Q: What does HSE06+SOC give for electrons in As2Se2S [C2/m]?
A: The thermopower S with 1e+18 carriers/cm³ at room temperature is -416 uV/K, the thermopower S with 1e+19 carriers/cm³ at room temperature is -226 uV/K, the thermopower S with 1e+20 carriers/cm³ at room temperature is -71 uV/K and the thermopower S with 1e+21 carriers/cm³ at room temperature is -24 uV/K.

Task: estimate the r2SCAN result for GaSnIrS2 [Cm, #8].
Answer: wavenumber of the highest-lying longitudinal polar phonon 360 cm-1

Task: estimate the r2SCAN+SOC result for ZrSe2 [P63mc] (remark: The undoped crystal's own electrons and holes change the coefficient by 10 μV/K or more up to 10¹⁸ per cm³ at 600 K and up to 10¹⁹ at 900 K, and the second set's often at heavier doping and lower temperature too. Those values hang on the gap, and on giving electrons and holes the same relaxation time. r2SCAN usually makes a gap too narrow. HSE06 gives these bands a gap of 0.92 eV).
Answer: σ/τ at zero doping and T = 600 K 0.045 ×10¹⁸ per Ω m s and σ/τ at zero doping and T = 900 K 0.56 ×10¹⁸ per Ω m s

Task: estimate the r2SCAN+rVV10 and r2SCAN result for Dy2CdS4 [Fd-3m].
Answer: electron Fröhlich coupling constant 1.02, binding energy of the electron polaron 37 meV, polaron mass for electrons 0.31 m_0, hole Fröhlich parameter αh 1.95, hole polaron binding energy 72 meV and hole-polaron mass m_pol 1.6 m_0

Q: What does HSE06+SOC give for positive charge carriers (holes) in ZnIn2GeN4 [I-42m, #121]?
A: The thermopower S with 1e+18 carriers/cm³ at 900 K is 785 uV/K, the thermopower S with 1e+19 carriers/cm³ at 900 K is 587 uV/K, the thermopower S with 1e+20 carriers/cm³ at 900 K is 390 uV/K and the thermopower S with 1e+21 carriers/cm³ at 900 K is 206 uV/K.

Q: What does r2SCAN give for SrLa5F17 [P1] (remark: signs depend on the cell's orientation)?
A: The electronic contribution to the Pockels coefficient r23 is -0.11 pm/V, the electronic contribution to the Pockels coefficient r41 is 0.00 pm/V, the electronic contribution to the Pockels coefficient r42 is -0.11 pm/V, the electronic contribution to the Pockels coefficient r51 is 0.09 pm/V, the electronic contribution to the Pockels coefficient r43 is 0.01 pm/V and the electronic contribution to the Pockels coefficient r32 is 0.01 pm/V.

Q: What does r2SCAN give for Cu2ZnIn2S5 [Cm, #8] (remark: signs depend on the cell's orientation)?
A: The piezoelectric strain coefficient d31 is 1.7 pC/N, the piezoelectric strain coefficient d32 is -1.7 pC/N, the piezoelectric strain coefficient d33 is 0.1 pC/N and the piezoelectric strain coefficient d35 is 2.1 pC/N.

Task: estimate the r2SCAN+SOC result for electron transport in ZrTi2Ni4As4 [Pm, #6] (remark: The undoped crystal's own electrons and holes change the coefficient by 10 μV/K or more up to 10²¹ per cm³ at 300 K, up to 10²¹ at 600 K and up to 10²¹ at 900 K, and the second set's often at heavier doping and lower temperature too. Those values hang on the overlap, and on giving electrons and holes the same relaxation time. r2SCAN can close a real gap. HSE06 gives these bands no gap).
Answer: thermopower S with 1e+18 carriers/cm³ at room temperature -2 uV/K, thermopower S with 1e+19 carriers/cm³ at room temperature -2 uV/K, thermopower S with 1e+20 carriers/cm³ at room temperature -7 uV/K and thermopower S with 1e+21 carriers/cm³ at room temperature -41 uV/K

Task: estimate the r2SCAN result for PrNiGa2 [Cmmm, #65].
Answer: ħω_max 36 meV

Task: estimate the HSE06+SOC result for electron transport in Cu(NH3)2Br [C2/c, #15].
Answer: thermopower S with 1e+18 carriers/cm³ at 600 K -494 uV/K, thermopower S with 1e+19 carriers/cm³ at 600 K -299 uV/K and thermopower S with 1e+20 carriers/cm³ at 600 K -124 uV/K

Q: What does r2SCAN give for LaYZr2O7 [Imma] (remark: has imaginary modes)?
A: The maximum imaginary frequency in the phonon spectrum (given as negative) is -72 cm-1 and the maximum phonon frequency is 773 cm-1.

Q: What does r2SCAN+SOC give for silver telluride [P2_12_12_1, #19] (remark: The undoped crystal's own electrons and holes change the coefficient by 10 μV/K or more up to 10²⁰ per cm³ at 300 K, up to 10²⁰ at 600 K and up to 10²⁰ at 900 K, and the second set's often at heavier doping and lower temperature too. Those values, of which some even have their sign reversed, hang on the overlap, and on giving electrons and holes the same relaxation time. r2SCAN can close a real gap. HSE06 gives these bands no gap)?
A: The undoped conductivity σ along lattice vector a divided by scattering time τ at room temperature is 4.3 ×10¹⁸ per Ω m s, the undoped conductivity σ along lattice vector a divided by scattering time τ at 600 K is 5.1 ×10¹⁸ per Ω m s, the undoped conductivity σ along lattice vector a divided by scattering time τ at 900 K is 6.3 ×10¹⁸ per Ω m s, the b-axis electrical conductivity per relaxation time σ/τ of the undoped material at room temperature is 6.6 ×10¹⁸ per Ω m s, the b-axis electrical conductivity per relaxation time σ/τ of the undoped material at 600 K is 7.7 ×10¹⁸ per Ω m s and the b-axis electrical conductivity per relaxation time σ/τ of the undoped material at 900 K is 9.6 ×10¹⁸ per Ω m s.

Task: estimate the r2SCAN+SOC result for electrons in SrAs [P-62m] (remark: The undoped crystal's own electrons and holes change the coefficient by 10 μV/K or more up to 10¹⁹ per cm³ at 600 K and up to 10¹⁹ at 900 K, and the second set's often at heavier doping and lower temperature too. Those values hang on the gap, and on giving electrons and holes the same relaxation time. r2SCAN usually makes a gap too narrow. HSE06 gives these bands a gap of 0.55 eV).
Answer: thermopower S with 1e+18 carriers/cm³ at room temperature -398 uV/K, thermopower S with 1e+19 carriers/cm³ at room temperature -213 uV/K, thermopower S with 1e+20 carriers/cm³ at room temperature -82 uV/K and thermopower S with 1e+21 carriers/cm³ at room temperature -36 uV/K

Task: estimate the HSE06+SOC result for electron transport in beta-sodium borohydride [P4_2/nmc, #137].
Answer: thermopower S with 1e+18 carriers/cm³ at 600 K -620 uV/K, thermopower S with 1e+19 carriers/cm³ at 600 K -423 uV/K, thermopower S with 1e+20 carriers/cm³ at 600 K -242 uV/K and thermopower S with 1e+21 carriers/cm³ at 600 K -108 uV/K

Q: What does r2SCAN+U give for NiP2O7 [P2_1, #4]?
A: The average on-site harmonic force constant for nickel is 525 N/m, the average on-site harmonic force constant for phosphorus is 898 N/m and the average on-site harmonic force constant for oxygen is 367 N/m.

Q: What does r2SCAN and r2SCAN+rVV10 give for Ag2AlSbTe4 [I-4, #82]?
A: The static dielectric constant κ is 20.9.